DFT results

At the r2SCAN meta-GGA level, cubic niobium nitride (NbN) [Fm-3m] (stretched along [210], otherwise unconstrained) (remark: in r2SCAN the structure is unstable, or nearly so, even before it's strained) shows a separation of the niobium–nitrogen neighbours most extended by the load at 0% applied tensile strain of 2.206 Å, a separation of the niobium–nitrogen neighbours most extended by the load at 1% applied tensile strain of 2.214 Å, a separation of the niobium–nitrogen neighbours most extended by the load at 2.5% applied tensile strain of 2.228 Å, a separation of the niobium–nitrogen neighbours most extended by the load at 3.8% applied tensile strain of 2.240 Å, a separation of the niobium–nitrogen neighbours most extended by the load at 4.4% applied tensile strain of 2.246 Å and a separation of the niobium–nitrogen neighbours most extended by the load at 5% applied tensile strain of 2.251 Å.